First-principles data

BaPdS2 in Cmcm, (010) surface, ending in Ba over 2 S / r²SCAN+rVV10 / outward relaxation of surface Ba atoms relative to the slab center -0.18 Å